Simulation summary

At the HSE06 on r2SCAN geometries level, an In atom (with a share of the trapped electrons; neighbours O at 2.04, 2.13 and 2.22 Å; nearest metal In at 2.78 Å; 2.87 Å from the defect) at interstitial H (charge -1; as a hydroxyl; nearest metals Zn at 2.3 Å, Zn at 2.6 Å, In at 2.9 Å, In at 3.0 Å and In at 3.3 Å) in low-density non-crystalline InGaZnO4 (mass density 5.24 g/cm³) (remark: such values missed their lab check, which had only other elements; a learned potential made the glass; metals trap two of the electrons, and in HSE06 such forms are almost never as stable as charge +1) shows a ¹¹⁵In C_Q of -401 MHz and a quadrupolar asymmetry parameter η_Q of 0.82.